Simulation summary

Calculations on In2B2AsBi3 [C2] with DFT (PBEsol) yield an elastic Debye temperature θD of 220.8 K. With DFT (PBEsol), we obtain for Pt5NiSi3 [Amm2] an elastic Debye temperature θD of 276.8 K. Calculations on AuAlSiSe₄ [I4̄] with DFT (PBEsol) yield an elastic Debye temperature θD of 231.0 K. Calculations on CsHgBrCl₂ [P2₁/m] with DFT (PBEsol) yield an elastic Debye temperature θD of 80.74 K. With DFT (PBEsol), we obtain for PtNiGeSi [Pmn2₁] an elastic Debye temperature θD of 361.2 K. Calculations on Ba₂LaAsO₆ [C2/m] with DFT (PBEsol) yield an elastic Debye temperature θD of 416.1 K. With DFT (PBEsol), we obtain for ordered FeSi₀.₅Ge₀.₅ [P4/mmm] an elastic Debye temperature θD of 498.0 K. Calculations on InAl₂PAs₂ [Cm] with PET-OMat-S (machine-learned potential) yield an elastic Debye temperature θD of 342.7 K. Calculations on Nb₂WSi₆ [C222] with DFT (PBEsol) yield an elastic Debye temperature θD of 635.7 K. Calculations on TaTi2Co9 [P-3m1] with EAM (force field) yield an elastic Debye temperature θD of 384.5 K. With hybrid DFT (HSE06), we obtain for TaZrMo2P4 [Pmm2] an elastic Debye temperature θD of 542.2 K. Calculations on Mg₆ZnO₇ [I4/mmm] with DFT (PBEsol) yield an elastic Debye temperature θD of 836.6 K. Calculations on Sr₃Mg₂Cu₂As₄ [P3̄m1] with DFT (PBEsol) yield an elastic Debye temperature θD of 339.3 K. Calculations on Ti2CAs [R3m] with SevenNet-0 (machine-learned potential) yield an elastic Debye temperature θD of 444.9 K. With DFT (PBEsol), we obtain for Zr₃GaN [Cmcm] an elastic Debye temperature θD of 467.1 K. Calculations on Ti₄NbWAl₆ [C2/m] with hybrid DFT (HSE06) yield an elastic Debye temperature θD of 477.5 K.